Calculated properties

| compound | symmetry | system | functional | remark | result |
|---|---|---|---|---|---|
| Ge(100) slab with I surface coverage of 7.8 atoms per square nanometre, built from the bare p(2×2) surface with buckled dimers | - | reaction I(g) → I(surface), lateral cell area of 1.28 nm² | HSE06//r²SCAN+rVV10 | r2SCAN+rVV10 missed its lab check on metals; a rebuilt layer, which a real surface needn't reach | mean reaction energy (from zero up to this coverage) -2.04 eV |
| Cl-terminated Si₀.₅Ge₀.₅(100)-(2×1) (one Cl per dimer atom) | - | Al atom (in C2H6Al; bonded to 2 C, and to 2 Cl of the surface) of reacted AlMe3 (split into C2H6AlCl (with Cl from the slab, on Cl) and CH3 (on Si)), 0.82 nm⁻² coverage | r²SCAN ΔSCF on r²SCAN+rVV10 geometries | its lab check passed, but had no case like this; one random arrangement of the alloy; its calibration, in a metal, may not carry over; other products may be lower | core-level Al 2p3/2 binding energy (from the vacuum level of the adsorbate-free surface, calibrated to one measured line) 78.94 eV |
| amorphous ZrO2 on amorphous Al2O3 | - | Zr atom (bonded to 7 O at 2.06 to 2.28 Å; 3.3 Å from the defect's centre; 4.9 Å into the amorphous ZrO2 from the other interface) at interstitial H (charge +1; 5.1 Å into the amorphous ZrO2 from the interface) in a stack | HSE06 ΔSCF | atoms' shifts narrowly missed their lab check; one small model of the interface; includes a wider rearrangement of the stack | core-level Zr 3d binding-energy shift (relative to the same atom without the defect) 0.06 eV |
| the aqueous oxidation of the Si-Si bond of Si(SiH3)2F-SiH3 (a cluster model of silicon) by H2SO5 | - | 3 further explicit waters, etchant at 1 mol/L, its parts already together, multistep oxidation | r²SCAN-D4/SMD//B3LYP-D4 | this method missed its lab check; the change with temperature is unreliable | log10 of the Eyring rate per bond in s⁻¹ (80 °C, 1 mol/L of preassociated etchant) -1.3; log10 of the Eyring rate per bond in s⁻¹ (130 °C, 1 mol/L of preassociated etchant) -0.8 |
| V_GaH_3 near the interface of amorphous SiO₂ on amorphous InGaZnO₄ | - | depth in a-InGaZnO₄ = 2.6 Å, relative to interface 1 | TASK | one site in one model; a metastable level in HSE06; the glass itself may hold the carrier; the passivant doesn't stay bonded at the defect; includes a wider rearrangement of the stack; an unsure charge correction; the same calculation in HSE06 missed its lab check | transition level above valence band of amorphous InGaZnO4 (+5/+4) 0.30 eV |
| cubic yttrium sesquioxide | No. 206 | vanadium-for-yttrium substitution, lowest-energy configuration for each charge state | r2SCAN | not checked against measurements | relaxation volume (charge 0) -12.3 Å³ |
| the gas-phase dissociation LaCl2(NiPr2)⁺ → LaCl2 + NiPr2⁺ (rearranged) | - | - | ωB97M-V//ωB97X-D3(BJ) | not checked against measurements | dissociation energy at 0 K 1.19 eV |
| SiH₄* scission to SiH₃* + H* over Ni-terminated δ-phase Ni₂Si (100) (lattice axes b < a < c) carrying 5.7 preadsorbed CO per nm² | - | simulation cell of 1.05 nm² in the surface plane | harmonic transition-state theory on optB88-vdW//rev-vdW-DF2 | the same calculation in rev-vdW-DF2 missed its lab check on clean surfaces' barriers; the layer rearranges into a higher form than its reference, and a lower one may exist; it may split as it lands; no saddle was found on the path | log10 of the forward rate constant in s⁻¹ (200 °C) 12.5; log10 of the forward rate constant in s⁻¹ (300 °C) 12.7; log10 of the forward rate constant in s⁻¹ (400 °C) 12.8 |
| Cl_O in amorphous Ga-Zn oxide (Ga:Zn = 1:2) | - | O site with Ga–O = 1.85 Å and Zn–O = 2.01, 2.01, 2.10 Å before defect formation | HISS | a learned potential made the glass; not checked against measurements; one site in one model; one of its charges may have a lower form; may include the glass's own relaxation; the ion has left its site, so it's more like an interstitial near a neutral vacancy; includes a lasting rearrangement of the glass | transition level below conduction band (+1/-1) 0.27 eV |
| (2×1) Si(100) with one hydrogen atom chemisorbed on each atom of the surface dimers | - | etch step (*Si)2(*SiH)SiH + CF3(g) → (*Si)2(*SiH)Si• + CHF3(g) (CF3• taking H), periodic slab with a lateral area of 1.18 nm² | transition-state theory on HSE06-D3(BJ)//r²SCAN+rVV10 | this method missed its lab check on barriers; semilocal DFT tends to lower or remove radicals' barriers | log10 of the rate of crossing the barrier in s⁻¹ (from the gas at 1 Torr, per free site, 25 °C) 3.7; log10 of the rate of crossing the barrier in s⁻¹ (from the gas at 1 Torr, per free site, 250 °C) 3.3; log10 of the rate of crossing the barrier in s⁻¹ (from the gas at 1 Torr, per free site, 600 °C) 3.3 |
| reaction Al(N(CH3)2)(iPr-amd)* → Al(N(CH3)2)* + iPr-amd* on Al/Cu-terminated θ-CuAl2(101) | - | iPr-amd: N,N'-diisopropylacetamidinate | RPBE//rev-vdW-DF2 | this method puts whole depositions too far uphill | reaction energy (each species adsorbed separately) 0.91 eV |
| a shorted capacitor of wurtzite Zn0.67Mg0.33O (0001) between Si-ended NiSi2(111) electrodes | - | 8 cation planes thick, ordered alloy with zigzag chains of the rarer cation, fluorite-type NiSi2 strained to fit the film, abrupt single-domain model, planes counted from the interface that the polarization points away from | r²SCAN+rVV10 | not checked against measurements | mean cation Bader charge in cation plane 7 1.40 e; mean cation Bader charge in cation plane 8 1.23 e |
| wurtzite gallium mononitride | - | chromium-for-gallium substitution (CrGa), charge -1, spin 2, about C3v symmetry, nucleus: Cr with 4 N at 2.02 to 2.10 Å, part of the defect and with the most spin | r²SCAN on HSE06 geometries | - | net spin on the atom (in its Voronoi cell) 3.539 electrons |
| the aqueous half-reaction [Cu(C2H3O3)(H2O)4]⁺ + e⁻ ⇌ [Cu(C2H3O3)(H2O)] + 3 H2O | - | ligand, in any protonation state: glycolate | PBE0-D3(BJ)/SMD//B3LYP-D4 with 12 explicit outer waters | the method's mean absolute error on like measurements is 0.19 V | standard reduction potential vs SHE 0.16 V |
| c-diindium trioxide | - | gallium-nitrogen pair (GaIn–NO), charge +3, spin 1, on the In site with 6 O at a mean 2.19 Å, about C1 symmetry, nucleus: Ga with 4 O at 1.89 to 1.97 Å and 1 N at 2.06 Å, part of the defect, 2.06 Å from the atom with the most spin | PBEsol on HSE06 geometries | the ground state is unsure | quadrupole coupling eQVzz/h of ⁶⁹Ga 47.4 MHz; net spin on the atom (in its Voronoi cell) 0.049 electrons |
| subsurface N interstitial at the Al-terminated NiAl(100) surface | - | weakest-bound N at 10.6 atoms/nm² (7/cell), most stable site at 2.15–4.3 Å depth, others still adsorbed | rev-vdW-DF2 | - | largest displacement of a host atom (in the cell, from all its N atoms together) 0.78 Å; strain energy of the host lattice (in the cell, from all its N atoms together) 2.46 eV |
| metal-insulator-metal stack of monoclinic (010) ZrO₂ with (001) TiN electrodes | - | Zr atom (bonded to 4 O at 1.92 to 2.10 Å, 1 Cl at 2.61 Å and 1 N at 2.87 Å; bonded to the added Cl; 2.8 Å into the monoclinic ZrO2(010) from the electrode's outer plane) at Cl on O's site (2.3 Å into the monoclinic ZrO2(010) from the electrode's outer plane) in a stack | r²SCAN ΔSCF | atoms' shifts narrowly missed their lab check; one small model of the interface; the stack has a lower, rebuilt form; includes a wider rearrangement of the stack; the stack's own moments are left out; a final state screened by an electron from the metal, up to 1 eV under the poorly screened one; the oxide's binding energies are probably too high | difference of the Zr 3d binding energy from that of gaseous ZrF4 (the solid's counted from the Fermi level, and the gas's from the vacuum level) -9.29 eV |
| WN (tungsten mononitride) | No. 221 | magnesium interstitial defect (Mgᵢ) | PBEsol on r²SCAN geometries | not checked against measurements | solution energy (against bulk Mg) -1.14 eV |
| amorphous In-Ga-Zn oxide (In:Ga:Zn = 2:1:3) | - | In atom (bonded to 5 O at 2.11 to 2.25 Å), defect-free, quenched sample 4 | r²SCAN with semicore states | such values missed their lab check, which had only other elements; a learned potential made the glass | quadrupole coupling C_Q of ¹¹⁵In 240 MHz |
| adsorbate-free (111) surface of CoSi₂ with Si/Co/Si as its top three atomic layers | - | I atom (in I3Ti; bonded to Ti, and to Co of the surface) of reacted TiI4 (split into I3Ti (on Co and Si) and I (on Co and Si)), 0.91 nm⁻² coverage | PBEsol ΔSCF on r²SCAN+rVV10 geometries | its lab check passed, but had no case like this; other products may be lower | core-level I 3d5/2 binding energy (from the Fermi level, calibrated to one measured line) 619.70 eV |
| exchange reaction ScBr₃(g) + SiH(CH₃)₃(g) → ScHBr₂(g) + SiBr(CH₃)₃(g) | - | - | collision-limit rate theory on PBE0-D3(BJ)//ωB97X-D3(BJ) | not checked against measurements; no saddle was found, and the real rate may be far lower | log10 of an upper bound on the rate constant in cm³ molecule⁻¹ s⁻¹ (100 °C, high-pressure limit) -24.4; log10 of an upper bound on the rate constant in cm³ molecule⁻¹ s⁻¹ (200 °C, high-pressure limit) -21.0; log10 of an upper bound on the rate constant in cm³ molecule⁻¹ s⁻¹ (300 °C, high-pressure limit) -18.7; log10 of an upper bound on the rate constant in cm³ molecule⁻¹ s⁻¹ (400 °C, high-pressure limit) -17.1 |
| exchange equilibrium [TiO(OH)₄]^2- + C₇H₆O₃ <=> [Ti(C₇H₄O₃)(OH)₄]^2- + H₂O in aqueous medium | - | ligand, in any protonation state: salicylate | ωB97M-V/SMD//B3LYP-D4 with no outer waters | not checked against measurements, and ωB97M-V/SMD's mean absolute error on binding constants is 9.3 log units | log10 of the equilibrium constant at 25 °C 12.5; standard Gibbs energy of reaction at 25 °C -71.4 kJ/mol |
| amorphous SiO2 with 4.1 OH per nm² | - | band of the antisymmetric C-H stretch of CH3 bonded to N (the 2nd highest in wavenumber of 3 such; 2 modes per cell) at the reacting site before the step O-H* + (O)2Hf(NEtMe)2* → (O)3Hf(NEtMe)* + HNEtMe (earlier: Hf(NEtMe)4 binds at O-H and loses NEtMe as HNEtMe, then the grafted group loses NEtMe as HNEtMe to another O-H), 1.5 nm² cell | PBEsol | not checked against measurements; one small patch, and a learned potential made the glass | infrared intensity (per cell, field normal to the surface) 15 km/mol |
| bare tetragonal SrTiO3(001), TiO2-ended | - | ordered monolayer of the thiol C8H18S (R-SH → RS* + H*, R = octyl, H* on a surface anion), packing density 3.3 molecules/nm², 1 per supercell | r²SCAN+rVV10 on rev-vdW-DF2 geometries | not checked against measurements | reaction energy per molecule (from the uncoated surface and the gas, negative if favourable) -1.74 eV |